First-principles data

Compound  System  Method  Remark  Result
SiH(CH3)3* dissociation into SiH(CH3)2* and CH3* on I-precovered Mo(110) (5.3 I/nm²)  1.12 nm² cell  optB88-vdW//rev-vdW-DF2  the same calculation in rev-vdW-DF2 missed its lab check on clean surfaces' barriers; the barrier may be too high, as the path starts above the reactants' lowest state; the layer rearranges into a higher form than its reference, and a lower one may exist; only an estimate, as no saddle converged  forward barrier Ea,fwd, referenced to the adsorbed reactant 1.37 eV; transition-state energy relative to the gas-phase reactant 0.92 eV; change in transition-state energy from the clean surface, with both energies relative to the gas 0.53 eV
Al(CH3)2Cl* → Al(CH3)Cl* + CH3* on Al3Ta(110) with Al termination and a N(CH3)2 precoverage of 3.6 per nm²  1.4 nm² cell  RPBE//rev-vdW-DF2  the layer rearranges into a higher form than its reference, and a lower one may exist; the reactant is unbound in this method, so this means little  forward barrier Ea,fwd, referenced to the adsorbed reactant 0.51 eV
the reaction Ni(CH2CHCH2)(Cp)* → Ni(Cp)* + CH2CHCH2* on Si-terminated NiSi2(111) precovered with 5.2 CH2CHCH2 per nm²  1.15 nm² cell  RPBE//rev-vdW-DF2  the surface itself rearranges; the layer rearranges into a lower form than its reference; the barrier may be too high, as the path starts above the reactants' lowest state; counts from the reactant's rearranged layer; the top may be too high, as its layer is in a higher form than the reactant's; the search may have missed a lower arrangement of the layer; the path may rise further; a lower path may have been missed; only an estimate, as no saddle converged; the reactant is unbound in this method, so this means little  forward barrier Ea,fwd, referenced to the adsorbed reactant 5.10 eV
the reaction Hf(NH2)Cp2Cl2* → Hf(HCl)Cp2(NH)Cl* on Hf/N-terminated HfN(100)  -  optB88-vdW//rev-vdW-DF2  the same calculation in rev-vdW-DF2 missed its lab check; an adsorbate's ring lies on the surface, and has nearly left its metal; the path's real top is probably higher; only an estimate, as no saddle converged  forward barrier Ea,fwd, referenced to the adsorbed reactant 2.64 eV